Computed values

compound, symmetry, theory, remark, result, expt.
L10 MnIr, P4/mmm, r2SCAN, -, maximum on-site magnetic moment 3.42 Bohr magnetons; saturation magnetization 0.00 T; spin polarization ratio at the Fermi energy (absolute value) 0.00 %; magnetic energy difference ΔE = E_other − E_FM (lowest-energy other order) -185 meV per magnetic atom, -
tetragonal LiNiVO4, P4122, r²SCAN+U, the magnetic order is undecided, maximum on-site magnetic moment 1.67 Bohr magnetons; saturation magnetization 0.34 T; magnetic energy difference ΔE = E_other − E_FM (lowest-energy other order) 0.0 meV per magnetic atom, -
trigonal TlFeMo2O8, P-3, r²SCAN+U, -, maximum on-site magnetic moment 4.05 Bohr magnetons; saturation magnetization 0.00 T; magnetic energy difference ΔE = E_other − E_FM (lowest-energy other order) -2 meV per magnetic atom, -
tetragonal MnPt2Au, P4/mmm, r2SCAN, the magnetic order is undecided, maximum on-site magnetic moment 4.18 Bohr magnetons; saturation magnetization 0.84 T; spin polarization ratio at the Fermi energy (absolute value) 3 %; magnetic energy difference ΔE = E_other − E_FM (lowest-energy other order) 3 meV per magnetic atom, -
CaCo2Ga3, Cmcm, r2SCAN, -, maximum on-site magnetic moment 1.46 Bohr magnetons; saturation magnetization 0.00 T; spin polarization ratio at the Fermi energy (absolute value) 0.00 %; magnetic energy difference ΔE = E_other − E_FM (lowest-energy other order) -18 meV per magnetic atom, -
orthorhombic Mg3MnO4, Cmmm, r²SCAN+U, -, maximum on-site magnetic moment 4.22 Bohr magnetons; saturation magnetization 0.00 T; magnetic energy difference ΔE = E_other − E_FM (lowest-energy other order) -27 meV per magnetic atom, -
rhombohedral Ca3Ni8Pt, R-3m, r2SCAN, the magnetic order is undecided, maximum on-site magnetic moment 0.53 Bohr magnetons; saturation magnetization 0.21 T; spin polarization ratio at the Fermi energy (absolute value) 52 %; magnetic energy difference ΔE = E_other − E_FM (lowest-energy other order) 1 meV per magnetic atom, -
orthorhombic YCoGa2, Cmmm, r²SCAN+rVV10, -, maximum on-site magnetic moment 1.20 Bohr magnetons; saturation magnetization 0.00 T; spin polarization ratio at the Fermi energy (absolute value) 0.00 %; magnetic energy difference ΔE = E_other − E_FM (lowest-energy other order) -65 meV per magnetic atom, -
tetragonal Fe8Si, I4/mmm, r2SCAN, -, maximum on-site magnetic moment 2.75 Bohr magnetons; saturation magnetization 2.27 T; spin polarization ratio at the Fermi energy (absolute value) 50 %; magnetic energy difference ΔE = E_other − E_FM (lowest-energy other order) 108 meV per magnetic atom, -
cubic Fe3Ni12Zn, Im-3m, r2SCAN, -, maximum on-site magnetic moment 3.16 Bohr magnetons; saturation magnetization 1.15 T; spin polarization ratio at the Fermi energy (absolute value) 36 %; magnetic energy difference ΔE = E_other − E_FM (lowest-energy other order) 71 meV per magnetic atom, -
Zr3AlO, Pm-3m, r2SCAN, the magnetic order is undecided, maximum on-site magnetic moment 0.09 Bohr magnetons; saturation magnetization 0.10 T; spin polarization ratio at the Fermi energy (absolute value) 5 %; magnetic energy difference ΔE = E_other − E_FM (lowest-energy other order) 1 meV per magnetic atom, -
orthorhombic Er9Fe10Ge10, Immm, r2SCAN, 4f moments left out, maximum on-site magnetic moment 2.79 Bohr magnetons; saturation magnetization 0.00 T; spin polarization ratio at the Fermi energy (absolute value) 0.00 %; magnetic energy difference ΔE = E_other − E_FM (lowest-energy other order) -57 meV per magnetic atom, -
monoclinic Co7Al3, C2/m, r2SCAN, -, maximum on-site magnetic moment 2.19 Bohr magnetons; saturation magnetization 1.08 T; spin polarization ratio at the Fermi energy (absolute value) 37 %; magnetic energy difference ΔE = E_other − E_FM (lowest-energy other order) 45 meV per magnetic atom, -
TmFeO3, Pnma, r2SCAN, 4f moments left out, maximum on-site magnetic moment 3.79 Bohr magnetons; saturation magnetization 0.00 T; magnetic energy difference ΔE = E_other − E_FM (lowest-energy other order) -278 meV per magnetic atom, saturation magnetisation = 0.013999 T (weak ferromagnetism of canted antiferromagnet)
orthorhombic Y3Ga3Si, Imm2, r2SCAN, the magnetic order is undecided, maximum on-site magnetic moment 0.12 Bohr magnetons; saturation magnetization 0.05 T; spin polarization ratio at the Fermi energy (absolute value) 8 %, -
FeZrCl6, P-31c, r²SCAN+U+rVV10, the magnetic order is undecided, maximum on-site magnetic moment 3.61 Bohr magnetons; saturation magnetization 0.00 T; magnetic energy difference ΔE = E_other − E_FM (lowest-energy other order) 0.0 meV per magnetic atom, -